Simulation summary

formula & system & method & remark & result \\
\hline
bare TiN(100) surface & reaction MoO2Cl2 → MoO2Cl* + Cl* at a full inhibitor layer of butylamine (bound by BuNH2 → C4H10N* + ½ H2; 5.6 per nm²), slab cell with a surface area of 1.78 nm² & r2SCAN+rVV10 & not checked against measurements; from a constrained structure, not a true saddle; the inhibitors move aside, over an unknown barrier; the top may be a constrained point on the way into the layer & transition-state energy (relative to the separated reactants) -0.45 eV; shift of the transition-state energy by the inhibitor (inhibited less uninhibited surface, each at its best site) 3.51 eV \\
glassy Si2N2O & reaction Si-N + NH3 → Si-NH2 + H-N of one molecule with one Si-N bond, single site selected for a low product, r(Si–N) = 1.87 Å, 1 O + 3 N on the attacked Si, 3 Si on the leaving N, angles to the bond 89°/153° & r2SCAN on r2SCAN+rVV10 geometries & barely checked against measurements; a learned potential made the glass; probably about 0.2 eV too low, to judge by coupled cluster on molecules; the highest of 2 saddles & transition-state energy (relative to the free gas and the empty glass) 0.84 eV; activation barrier (from the molecule's lowest state beside the bond) 1.03 eV \\
NH2/NH-terminated amorphous Si3N4 (4.3 NH2/nm², 4.3 NH/nm²) & reaction N-H* + Ti(NMe2)4 → N-Ti(NMe2)3* + HNMe2 (Ti(NMe2)4 = tetrakis(dimethylamido)titanium) at a full inhibitor layer of acetylacetone (enol) (bound by Hacac + NH2* → C5H7O2* + NH3; 3.4 per nm²), less one molecule per cell,, slab cell with a surface area of 1.16 nm² & optB88-vdW//r2SCAN+rVV10 & not checked against measurements; a higher saddle may lie on the way; from a constrained structure, not a true saddle; its edge-sharing tetrahedra may be unusually reactive; one patch of a glass that a learned potential made; the slab has a lower form & transition-state energy (relative to the separated reactants) 1.86 eV; activation barrier (from the adsorbed state) 2.65 eV; shift of the transition-state energy by the inhibitor (inhibited less uninhibited surface, each at its best site) 2.45 eV \\
non-crystalline SiO2 with 4.1 surface OH groups per square nanometer & reaction O-H* + Ru(C6H6)(chd) → O-Ru(C6H6)(chd·H)* (Ru(C6H6)(chd) = (benzene)(1,3-cyclohexadiene)ruthenium) at a full inhibitor layer of acetic acid (bound by AcOH + OH* → C2H3O2* + H2O; 3.4 per nm²), less one molecule per cell,, slab cell with a surface area of 1.45 nm² & rev-vdW-DF2//r2SCAN+rVV10 & not checked against measurements; a spectator ligand has slipped on or left its metal; an unconfirmed saddle; one patch of a glass that a learned potential made; the slab has a lower form & transition-state energy (relative to the separated reactants) 0.97 eV; activation barrier (from the adsorbed state) 1.64 eV; shift of the transition-state energy by the inhibitor (inhibited less uninhibited surface, each at its best site) 1.20 eV \\
non-crystalline HfO2 with 6.7 surface OH groups per square nanometer & reaction O-H* + MoO2Cl2 → O-MoO2Cl* + HCl at a full inhibitor layer of butanethiol (bound by BuSH + OH* → C4H9S* + H2O; 3.3 per nm²), less one molecule per cell,, slab cell with a surface area of 1.19 nm² & optB88-vdW//r2SCAN+rVV10 & not checked against measurements; one patch of a glass that a learned potential made & transition-state energy (relative to the separated reactants) -0.64 eV; activation barrier (from the adsorbed state) 0.56 eV; shift of the transition-state energy by the inhibitor (inhibited less uninhibited surface, each at its best site) 0.33 eV; reaction energy (from the separated reactants to the adsorbed products) -0.93 eV; reaction energy (from the separated reactants to the separated products) -0.47 eV \\
bare W(110) surface & reaction [C4H10O3P]H* + Mo(NtBu)2(NMe2)2 → [C4H10O3P]Mo(NtBu)2(NMe2)* + HNMe2 (Mo(NtBu)2(NMe2)2 = bis(tert-butylimido)bis(dimethylamido)molybdenum) at a full inhibitor layer of butylphosphonic acid (bound by BuPO3H2 → PC4H10O3* + ½ H2; 5.4 per nm²), slab cell with a surface area of 1.48 nm² & optB88-vdW//r2SCAN+rVV10 & not checked against measurements; from a constrained structure, not a true saddle & transition-state energy (relative to the separated reactants) 4.81 eV; activation barrier (from the adsorbed state) 5.79 eV \\
bare Ru(0001) & reaction RuO4 → RuO3* + O* at a full inhibitor layer of trimethylamine (bound by NMe3 → C3H8N* + ½ H2; 3.2 per nm²), 1.57 nm² cell & optB88-vdW//r2SCAN+rVV10 & not checked against measurements; from a constrained structure, not a true saddle & transition-state energy (relative to the separated reactants) -3.91 eV; shift of the transition-state energy by the inhibitor (inhibited less uninhibited surface, each at its best site) 0.65 eV \\
amorphous hydrogenated silicon with 10 at.% hydrogen content (simulated as H12Si108) & reaction Si-H + HF → Si-F + H2 of one molecule with one Si-H bond, at a 1.5 Å bond chosen as representative, where the Si under attack has one H neighbor at 1.50 Å and three Si at 2.35, 2.36 and 2.36 Å, and the leaving H is bound to 1 Si & PBE0-D3(BJ) on r2SCAN+rVV10 geometries & barely checked against measurements; a learned potential made the glass; some cells of the glass have a lower form; probably about 0.2 eV too low, to judge by coupled cluster on molecules & transition-state energy (relative to the free gas and the empty glass) 1.50 eV \\